DFT results

- Tl2CdTe2 (space group R-3m): r²SCAN+rVV10 net moment 0.00 μB per atom
- orthorhombic Pt5Al2Si (space group No. 55): GGA-PBE net moment 0.00 μB per atom
- tetragonal LiMnAs (space group No. 129): GGA-PBE net moment 0.00 μB per atom
- RbCa2BrF4 (space group P4mm): r²SCAN+rVV10 net moment 0.00 μB per atom
- cubic Pd2AgSn (space group No. 225): r²SCAN net moment 0.00 μB per atom
- monoclinic SrMn2F6 (space group No. 12): r²SCAN+U net moment 0.00 μB per atom
- Pt4SeS3 (space group P-4m2): r²SCAN+D4 net moment 0.00 μB per atom
- La3Pt4In4 (space group Pbam): r²SCAN net moment 0.00 μB per atom
- LaZrPN4 (space group P21/m): r²SCAN net moment 0.00 μB per atom
- tetragonal strontium molybdate(VI): r²SCANh net moment 0.00 μB per atom
- rhombohedral TiVCl6 (space group No. 148): GGA-PBE net moment 0.38 μB per atom
- rhombohedral NiCrF6 (space group No. 148): r²SCAN net moment 0.00 μB per atom
- Ac3SnS3 (space group R32): r²SCAN+rVV10 net moment 0.00 μB per atom
- triclinic Al3BO6 (space group No. 2): r²SCAN+U net moment 0.00 μB per atom
- tetragonal YFe4Al8 (space group No. 139): GGA-PBE net moment 0.00 μB per atom
- cubic trizinc diarsenide (space group No. 224): HSE net moment 0.00 μB per atom
- Sc3Os2Si (space group Fd-3m): r²SCAN (remark: the magnetic order is undecided) net moment 0.09 μB per atom
- Mn7Br13 (space group P3): r²SCAN+U+rVV10 net moment 1.20 μB per atom
- orthorhombic BaAl2Te4 (space group No. 66): GGA-PBE net moment 0.00 μB per atom
- KCuZrSe3 (space group Cmcm): r²SCAN net moment 0.00 μB per atom
- orthorhombic BaFe2N2 (space group No. 72): r²SCAN net moment 0.00 μB per atom
- monoclinic SrMo2O4 (space group No. 13): r²SCAN+U net moment 0.00 μB per atom
- monoclinic CuMnGaO4 (space group No. 15): r²SCAN net moment 0.00 μB per atom
- monoclinic ThMn (space group No. 11): r²SCAN net moment 0.00 μB per atom
- orthorhombic NaCuHfSe3 (space group No. 63): r²SCAN+rVV10 net moment 0.00 μB per atom
- tetragonal LiMnBi (space group No. 129): r²SCAN net moment 0.00 μB per atom
- triclinic NaFePO5 (space group No. 1): r²SCAN+U net moment 0.00 μB per atom
- orthorhombic TiSCl (space group No. 59): HSE06+D3 net moment 0.00 μB per atom
- trigonal LuHgAsTe (space group No. 156): r²SCAN+rVV10 net moment 0.00 μB per atom
- Fr4SnPo2Se (space group C2/c): r²SCAN+rVV10 net moment 0.00 μB per atom
- Tl2NiMnCl6 (space group P4/mmm): r²SCAN+U net moment 0.00 μB per atom
- orthorhombic Tb3GaO6 (space group No. 36): r²SCAN (remark: 4f moments left out) net moment 0.00 μB per atom